Computed values

| Crystal | Case | Theory | Remark | E^f with the electron chemical potential at the electrode Fermi level, referred to elemental fcc Al and hcp Hf [eV] |
|---|---|---|---|---|
| Al on Hf's site in a stack of amorphous HfO2 and amorphous SiO2 between TiN(001) electrodes with 1.7 more O per nm² | 11.1 Å from the electrode's outer plane at interface 1 (with the amorphous HfO2) and 1.1 Å from the boundary between the oxides, in the amorphous HfO2, at a site bonded to 6 O, 8.6×10¹³ per cm² | hybrid DFT (HSE06) | one site in one model; includes a wider rearrangement of the stack; a lone defect's would differ; a hybrid's energy for a metal is a doubtful reference; not checked against measurements | 0.40 |